{"compound": "Si(100)-(2×1) with the dangling bond of every dimer atom saturated by one H", "system": "surface Si atom (bonded to H and 2 Si, and to Cl of the adsorbate; level with the adsorbate-free surface's top heavy atom) beside reacted SnCl4 (split into Cl3Sn (on Si) and Cl (on Si)), adsorbate coverage of 0.85 per nm²", "method": "PBEsol ΔSCF on r²SCAN+rVV10 geometries", "remark": "its lab check passed, but had no case like this; other products may be lower", "Si 2p3/2 binding energy (referenced to the vacuum level of the adsorbate-free surface, calibrated to one measured line) [eV]": 104.94, "Si 2p3/2 CLS relative to the substrate component [eV]": 0.95}
{"compound": "amorphous 1:2:1 indium-gallium-zinc oxide", "system": "O atom (bonded to 3 In and 1 Zn at 1.92 to 2.39 Å), non-defective cell, melt-quench realization 3", "method": "r2SCAN", "remark": "such values missed their lab check; a learned potential made the glass; the sign means little, as η is near 1", "nuclear quadrupole coupling constant C_Q of ¹⁷O [MHz]": 1.91, "η (EFG)": 0.96}
{"compound": "the reaction iPr-dad* → CH3CH(CH3)NCHCNCH(CH3)CH3* + H* on Co/Si-terminated CoSi(100)", "system": "iPr-dad: 1,4-diisopropyl-1,4-diazabutadiene", "method": "RPBE//rev-vdW-DF2", "remark": "not checked against measurements", "reaction energy with each species adsorbed separately [eV]": -0.13}
{"compound": "the aqueous equilibrium [WCl5(H2O)] + Cl⁻ ⇌ [WCl6]⁻ + H2O", "method": "ωB97M-V/SMD//B3LYP-D4 with no outer waters", "remark": "this method missed its lab check; the method's mean absolute error on like measurements is 8.1 log units; a structure keeps a stray imaginary mode", "common logarithm of the equilibrium binding constant at 25 °C": 10.7, "ΔG° of reaction at 25 °C [kJ/mol]": -61.2}
{"compound": "bare Cu(111)", "system": "reaction C11H19O2* + H2 → Hthd + H* at a full inhibitor layer of 2,2,6,6-tetramethyl-3,5-heptanedione (enol) (bound by Hthd → C11H19O2* + ½ H2; 1.3 per nm²), 1.48 nm² cell, gas at 10 Pa", "method": "transition-state theory on r²SCAN+rVV10", "remark": "this method missed its lab check on layers' densities and losses", "log10 of net reaction events per site per second at 150 °C, disregarding competing reactions": -2.2, "log10 of net reaction events per site per second at 250 °C, disregarding competing reactions": -1.3, "log10 of net reaction events per site per second at 350 °C, disregarding competing reactions": -0.6, "log10 of net reaction events per site per second at 450 °C, disregarding competing reactions": -0.1}
{"compound": "zinc-blende SiGe", "space_group": "F-43m", "system": "vacancy of Ge next to a vacancy of Si, an ordered alloy, charge -3, spin 1/2, about C1 symmetry, nucleus: Si with 4 Ge at 2.41 to 2.45 Å, 5.69 Å from the atom with the most spin", "method": "r²SCAN on HSE06 geometries", "remark": "sensitive to the k-mesh; the isotropic part lacks core polarization", "Si-29 contact hyperfine constant [MHz]": -38.8, "anisotropic ²⁹Si hyperfine constant b (A∥ = a + 2b) [MHz]": -5.03}
{"compound": "one CH4 molecule on free-standing nanoporous graphene (one C6 ring removed, 6 edge atoms each passivated by one H)", "method": "rev-vdW-DF2 on r²SCAN+rVV10 geometries", "remark": "r2SCAN+rVV10 missed its lab check on the few such cases measured", "physisorption binding energy E_b (negative for a bound state) [eV]": -0.155}
{"compound": "gas-phase dissociative electron attachment e⁻ + GeCl3(NMe2) → GeCl3⁻ + NMe2", "method": "r²SCAN-D4//ωB97X-D3(BJ)", "remark": "not checked against measurements", "thermodynamic energy threshold E_thr at 0 K [eV]": -0.97}
{"compound": "amorphous HfO2 surface bearing 6.7 OH groups per nm²", "system": "reaction Hf(NEtMe)4 → HfC12H32N4(H)* (in which the surface's O-H bond parts, with what it took from the surface in brackets; Hf(NEtMe)4 = tetrakis(ethylmethylamido)hafnium) at a full inhibitor layer of acetylacetone (enol) (bound by Hacac + OH* → C5H7O2* + H2O; 3.3 per nm²), less one molecule per cell,, surface cell area 1.19 nm²", "method": "r²SCAN+rVV10", "remark": "not checked against measurements; a product has no bond to the surface, and might desorb; one patch of a glass that a learned potential made", "E(adsorbed products) − E(separated reactants) [eV]": 0.07}
{"compound": "Si2N2O/Si(001)", "system": "Si dangling bond (backed by three Si, a centre of the Pb family) near the interface, 0.8 Å into the Si from interface 1, total charge 0, reaction: Si-H → H in one of that atom's back bonds", "method": "r2SCAN", "remark": "one path at one site in one model; the same calculation in HSE06 missed its lab check", "activation barrier in the forward direction [eV]": 1.68}
{"compound": "beta-Si3N4", "system": "Cd(Si) center, overall spin moment 2 μB when the defect charge is 0, 1 μB when it is -1", "method": "HSE06", "remark": "the spin is unsure; from an extrapolated curve; such values missed their lab check", "relaxation energy in charge state 0, from the equilibrium geometry of charge state -1 [eV]": 0.53, "dimensionless Huang–Rhys coupling constant S for the defect relaxing in charge state 0 from its charge -1 geometry": 9.6}
{"compound": "bare (0001) face of ruthenium", "system": "reaction AlMe3 → AlMe2* + Me* (AlMe3 = trimethylaluminium) at a full inhibitor layer of acetic acid (bound by AcOH → C2H3O2* + ½ H2; 7.6 per nm²), surface cell area 1.57 nm²", "method": "optB88-vdW//r²SCAN+rVV10", "remark": "not checked against measurements; from a constrained structure, not a true saddle; the inhibitors move aside, over an unknown barrier", "apparent activation energy relative to the separated reactants [eV]": 2.73, "E_a from the adsorbed state [eV]": 3.50}